Within r2SCAN+rVV10, wurtzite AlN alloyed with B and Y at 12.5% and 12.5% of the cation sites, respectively (stress-free, one quasi-random Al36B6Y6N48 cell) (remark: the same calculation in HSE06 missed its lab check) is found to have a calculated band gap (counting any defect levels) of 3.10 eV.

An O atom (of a hydroxyl; neighbours In at 2.22 Å (which has 5 O), In at 2.25 Å (6 O), In at 2.30 Å (5 O); H at 0.969 Å; 0.97 Å from the defect) at interstitial H (charge +1; as a hydroxyl; nearest metals In at 2.6 Å, In at 2.7 Å, In at 2.7 Å, Zn at 2.7 Å and Zn at 3.6 Å) in InGaZnO<sub>4</sub> (amorphous, low density, 5.24 g/cm³) (1 eV broadening, energy scale calibrated to ZnO's measured peak) was studied in LAK with a full core hole on r2SCAN geometries (remark: such values missed their lab check; a learned potential made the glass), where its onset of the O K-edge absorption (where the cross-section reaches 0.25 Mb) equals 533.23 eV, its centroid of the O K-edge absorption (over 528 to 548 eV) equals 539.18 eV, its peak energy of the O K-edge absorption (1st of 3 peaks) equals 535.0 eV, its peak energy of the O K-edge absorption (2nd of 3 peaks) equals 537.3 eV and its peak energy of the O K-edge absorption (3rd of 3 peaks) equals 539.6 eV.

Within PBEsol, perovskite SrTiO<sub>3</sub>:La,Na (1 La_Sr + 1 Na_Sr per 8 f.u.) (lowest arrangement found, stress-free, space group C2, pseudocubic axes a ≤ b ≤ c) (remark: the same calculation in PBEsol on the r2SCAN+rVV10 structure missed its lab check) is found to have an optical permittivity along a of 6.23, an optical permittivity along b of 6.23 and an optical permittivity along c of 6.27.

Within HSE06 on r2SCAN geometries, the metal with the most spin at an O vacancy (charge +1) in amorphous In-Ga oxide (In:Ga = 1:2) (remark: not checked against measurements; a learned potential made the glass; this method's Ga and In couplings were 30 to 70% too small in two measured radicals; the isotropic part lacks core polarization; such forms are almost never the stable ones; some sites may ionize in a larger cell) is found to have an isotropic ⁶⁹Ga hyperfine coupling (highest of 19 sites where that is Ga) of 4036 MHz and a scatter (1σ) of the isotropic ⁶⁹Ga hyperfine coupling (over 19 sites where that is Ga) of 841 MHz.

Within PBEsol on HSE06 geometries, the model's 4 O atoms bonded to two Hf, one In and one Zn in the amorphous HfO2 in a stack of amorphous InGaZnO<sub>4</sub> capped with amorphous HfO<sub>2</sub> (remark: atoms' shifts narrowly missed their lab check; one small model of the interface; the band offset between the layers probably has the wrong sign) is found to have a mean initial-state O 1s binding-energy shift (relative to the mean line inside the amorphous InGaZnO4) of -0.48 eV, a lowest initial-state O 1s binding-energy shift (relative to the mean line inside the amorphous InGaZnO4) of -0.67 eV and a highest initial-state O 1s binding-energy shift (relative to the mean line inside the amorphous InGaZnO4) of -0.20 eV.

the gas-phase dissociative ionization e⁻ + nBuNH2 → CH3CH2CH2CH2NH + H⁺ + 2 e⁻ (parent molecule: butylamine) was studied in PBE0-D3(BJ)//ωB97X-D3(BJ), where its thermochemical threshold energy at 0 K equals 17.68 eV.

SiH<sub>4</sub>* dissociation into SiH<sub>3</sub>* and H* on the Si-terminated C49-TiSi<sub>2</sub>(021) surface (a < c < b) was studied in rev-vdW-DF2 (remark: not checked against measurements), where its reaction energy (each species adsorbed separately) equals -1.15 eV.

Within DD-PBE0 on HSE06 geometries, Cr on the Si site (Cr<sub>Si</sub>) in α-quartz silica (charge +1, spin 1/2, about C2 symmetry, nucleus: Si with 4 O at 1.59 to 1.67 Å, 3.17 Å from the atom with the most spin, mean of 2 alike) is found to have a net spin on the atom (in its Voronoi cell) of 0.002 electrons.

Within r2SCAN+rVV10, the reaction Si-CH3 + NH3 → Si-NH2 + CH4 of one molecule with one Si-CH3 bond in amorphous organosilicate dielectric (SiCOH) averaging 0.33 methyl groups per silicon atom (simulated as Si<sub>30</sub>C<sub>10</sub>O<sub>55</sub>H<sub>30</sub>) (at one 1.84 Å bond picked for a low transition state, with the attacked Si bonded to 3 O and 1 C, and the leaving C to 3 H and 1 Si at angles of 107°, 113° and 114° to the bond, with the molecule beside it, before it reacts) (remark: the glass is a bond-switching model) is found to have a distance from the attacked Si to the leaving C of 1.83 Å, a distance from the attacked Si to the molecule's N of 3.28 Å, a distance from the molecule's N to the transferred H of 1.02 Å and a distance from the leaving C to the transferred H of 4.12 Å.

Within PBE0-D3(BJ)//ωB97X-D3(BJ), the gas-phase dissociative electron attachment e⁻ + Ge(SiMe3)Cl3 → GeCl3⁻ + SiMe3 (remark: not checked against measurements) is found to have a thermochemical threshold energy at 0 K of -0.41 eV.

Within HSE06 (relaxed in HSE06), an interstitial O<sub>2</sub> molecule in amorphous In-Ga-Zn oxide (In:Ga:Zn = 3:2:1) (at a site beside a void where it rests at charge 0 as a triplet O2 molecule, with O bonded to no metal, and O bonded to no metal) (remark: a learned potential made the glass; not checked against measurements, and a related check on crystals missed; one site in one model) is found to have an effective correlation energy U of 0.62 eV.

Within rev-vdW-DF2, F in place of one Al atom 5.8 Å below the Al-terminated RuAl(100) surface (remark: this method missed its lab check on pure metals) is found to have a substitution energy (F taken from gaseous HF minus ½ H2, Al returned to solid Al) of 5.73 eV.

one Mn atom on suspended single-layer 1H-MoSe<sub>2</sub> containing one Mo vacancy (where it lands) was studied in r2SCAN+rVV10 (remark: this method missed its lab check), where its distance from the sheet's mid-plane equals 0.00 Å.

Within LDA, Be-doped tetragonal (P42/nmc) Hf<sub>0.5</sub>Zr<sub>0.5</sub>O<sub>2</sub> with Be on 3.12% of cation sites and compensating vacancies on 1.56% of O sites (clamped to the polar phase's (111) plane at +2% biaxial strain, in its own lowest orientation, one quasi-random Zr16Hf15BeO63 cell) (remark: the same calculation in r2SCAN+rVV10 missed its lab check; the tetragonal cell is distorted, and is tetragonal only on average) is found to have a mean static permittivity (at fixed strain) of 27.5, a static permittivity normal to the film (at fixed strain, with its fourfold axis at about 55° to the film's normal) of 24.6, a lowest principal static permittivity (at fixed strain) of 21.7, a middle principal static permittivity (at fixed strain) of 28.3 and a highest principal static permittivity (at fixed strain) of 32.5.

Within ωB97M-V//ωB97X-D3(BJ), gaseous W(NH3) (name: amminetungsten) (remark: not checked against measurements) is found to have a vertical ionization energy of 6.08 eV, an adiabatic ionization energy of 6.09 eV, an adiabatic electron affinity (the anion is in loosely held pieces) of 0.11 eV and an anion vertical detachment energy (the anion is in loosely held pieces) of 1.31 eV.

The reaction Ru(dmbd)(CO)3 → Ru(dmbd)(CO)2* + CO (Ru(dmbd)(CO)3 = tricarbonyl(2,3-dimethylbutadiene)ruthenium) at a full inhibitor layer of butanal (bound by butanal → C4H8O*; 0.9 per nm²) on amorphous Si<sub>3</sub>N<sub>4</sub>, surface groups: 4.3 NH<sub>2</sub>/nm² + 4.3 NH/nm² (1.16 nm² cell, gas at 10 Pa) was studied in transition-state theory on rev-vdW-DF2//r2SCAN+rVV10 (remark: not checked against measurements; a spectator ligand has slipped on or left its metal; from a constrained structure, not a true saddle; its edge-sharing tetrahedra may be unusually reactive; one patch of a glass that a learned potential made; the constraint may raise the top; the slab has a lower form; the true top may be higher; with estimated vibrations), where its log10 of the net rate per site in s⁻¹, ignoring competing reactions (150 °C) equals -16.9, its log10 of the net rate per site in s⁻¹, ignoring competing reactions (250 °C) equals -13.7 and its log10 of the net rate per site in s⁻¹, ignoring competing reactions (350 °C) equals -11.5.

polar orthorhombic (Pca21) Hf<sub>0.5</sub>Zr<sub>0.5</sub>O<sub>2</sub> with Pb on 9.38% of the cation sites and compensating vacancies on 4.69% of the O sites (stress-free, one quasi-random Zr15Hf14Pb3O61 cell) was studied in r2SCAN (remark: not checked against measurements), where its lattice constant a equals 5.319 Å, its lattice constant b equals 5.051 Å and its lattice constant c equals 5.145 Å.

Within transition-state theory on r2SCAN+rVV10, bis(acetylacetonato)dioxomolybdenum adsorbed on a full inhibitor layer of acetylacetone (enol) (bound by Hacac → C5H7O2* + ½ H2; 3.3 per nm²), less one molecule per cell, on bare Mo(110) (1.54 nm² cell, gas at 10 Pa) (remark: not checked against measurements; the inhibitors move aside, over an unknown barrier; with estimated vibrations) is found to have a log10 of the equilibrium fractional coverage by the intact molecule, ignoring reactions (250 °C) of 0.0.

Within r2SCAN on HSE06 geometries, Sb on the Si site (Sb<sub>Si</sub>) in sinoite (disilicon dinitride oxide) (charge 0, spin 1/2, about C1 symmetry, nucleus: N with 2 Si at 1.71 to 1.72 Å and 1 Sb at 1.99 Å, 1.99 Å from the atom with the most spin) (remark: in a test radical the isotropic part was over 25% off the all-electron value) is found to have an isotropic ¹⁴N hyperfine coupling a of 20.7 MHz and an axial ¹⁴N hyperfine coupling b (A∥ = a + 2b) of 3.23 MHz.

Within rev-vdW-DF2, the sublimation 1/2 Zr2(thd)2(OiPr)6(s) → ZrC20H40O5(g) (molecular crystal, space group P-1, 1 formula unit per primitive cell, an ordered model of a disordered crystal) (remark: this method missed its lab check on differences between like compounds; this functional's sublimation energies depend on the pseudopotentials) is found to have a static sublimation energy (no vibrations) of 197.4 kJ/mol and a sublimation enthalpy at 298 K of 193.2 kJ/mol.

Ag substituting for one Si atom at a depth of 4.4 Å in Si-terminated tetragonal MoSi<sub>2</sub>(112) was studied in rev-vdW-DF2 (remark: this method missed its lab check on pure metals), where its substitution energy (Ag taken from solid Ag, Si returned to solid Si) equals 2.92 eV.

A C atom (bonded to O and 2 C) of intact adsorbed acetylacetone (enol) on bare, distorted (100) surface of cubic TaN (coverage 0.65 per nm²) was studied in r2SCAN+rVV10 (remark: the thin slab distorts; the surface is metastable, as it has a lower form; at best metastable, as a reacted form is lower), where its bond length C-O equals 1.35 Å, its shortest bond length C-C equals 1.38 Å, its longest bond length C-C equals 1.50 Å and its height above the adsorbate-free surface's top heavy atom equals 1.8 Å.

Within r2SCAN+rVV10, the reaction [C4H9S]* + HfCp2Cl2 → Cl* + [C4H9S]Hf(C5H5)2Cl (HfCp2Cl2 = dichlorobis(cyclopentadienyl)hafnium) at a full inhibitor layer of butanethiol (bound by BuSH + OH* → C4H9S* + H2O; 3.3 per nm²) on non-crystalline HfO<sub>2</sub> with 6.7 surface OH groups per square nanometer (1.19 nm² cell) (remark: an unconfirmed saddle; one patch of a glass that a learned potential made) is found to have a reacting Hf-S distance at the transition state (shorter of two) of 2.66 Å, a reacting Hf-S distance at the transition state (longer of two) of 3.07 Å, a reacting Cl-Hf distance at the transition state (shorter of two) of 2.69 Å and a reacting Cl-Hf distance at the transition state (longer of two) of 3.39 Å.

Within r2SCAN on r2SCAN+rVV10 geometries, a surface O atom (bonded to 6 La; 2.1 Å below the surface's top heavy atom; one of 9 alike) of pristine hexagonal La<sub>2</sub>O<sub>3</sub>(0001) (remark: a little less sure, as it converged slowly) is found to have a Bader charge of O (with the core hole, counting its charge) of -0.87 e.

The reaction [C5H9O2]* + HfCl4 → Cl* + [C5H9O2]HfCl3* at a full inhibitor layer of pivalic acid (bound by tBuCOOH → C5H9O2* + ½ H2; 3.4 per nm²) on pristine Cu(111) (1.48 nm² cell) was studied in optB88-vdW//r2SCAN+rVV10 (remark: not checked against measurements; the top may be a constrained point on the way into the layer), where its transition-state energy (relative to the separated reactants) equals 0.26 eV.

Y on the Si site (Y<sub>Si</sub>) in GeSi<sub>3</sub> (P-4m2, #115) (an ordered alloy, on the 2g site with 2 Si + 2 Ge neighbours at a mean 2.38 Å, with the pure elements as reservoirs) was studied in rev-vdW-DF2 with HSE06 band edges (remark: not converged with the cell's size; not checked against measurements), where its formation energy with Fermi level in mid gap equals 1.87 eV and its most stable charge with Fermi level in mid gap equals -1 e.

ZrCl<sub>4</sub> on Si(111) terminated by one CH<sub>3</sub> group per surface Si atom (coverage 0.87 per nm², intact) was studied in r2SCAN+rVV10, where its net Bader charge on the adsorbate equals 0.00 e and its vacuum level shift on adsorption equals 0.12 eV.

Within ωB97M-V//ωB97X-D3(BJ), the gas-phase dissociation InMePh⁺ → InMe + Ph⁺ (remark: not checked against measurements) is found to have a dissociation energy at 0 K of 3.86 eV.

Cu on the O site (Cu<sub>O</sub>) in iridium oxide (P4<sub>2</sub>/mnm, #136) was studied in r2SCAN (remark: not checked against measurements; a structure wasn't relaxed in its final electronic state), where its solution energy (against bulk Cu and O2) equals 4.86 eV.

An O atom (bonded to 3 Al at 1.77 to 1.92 Å; 2.7 Å from the defect's centre; 3.8 Å into the amorphous Al2O3 from the electrode's outer plane) at H on O's site (1.8 Å into the amorphous Al2O3 from the electrode's outer plane) in a stack of TiN(001)/amorphous Al<sub>2</sub>O<sub>3</sub>/TiN(001) with an excess of 5.2 O atoms nm⁻² was studied in r2SCAN ΔSCF (remark: atoms' shifts narrowly missed their lab check; one small model of the interface; the stack has a lower, rebuilt form; the shift's zero is unsure by a few tenths of an eV), where its core-level O 1s binding-energy shift (relative to the mean line 3 to 5.5 Å from the metal in the amorphous Al2O3 without the defect) equals 0.39 eV.

acetic acid adsorbed on bare MgO(100) (coverage 0.71 per nm², reacted: split into C2H3O2 (on Mg) and H (on O), 1 O-H bond opened) was studied in r2SCAN+rVV10 (remark: other products may be lower), where its reactive adsorption energy from the gas (negative if exothermic) equals -1.63 eV.

The etch step *Sr + *OH + HF(g) → *Sr-F + H2O(g) (HF turning OH into H2O, with its F going to Sr; once the site has reacted with 1 HF) on bare (001) face of tetragonal-phase SrTiO<sub>3</sub>, terminated by a SrO plane (1.21 nm² cell) was studied in ωB97M-V//r2SCAN+rVV10 (remark: not checked against measurements; a higher saddle may lie on the way; a lower path may exist; the saddle covers only a later part of the step; the saddle covers only part of the step), where its reverse barrier (from the adsorbed products) equals 0.37 eV.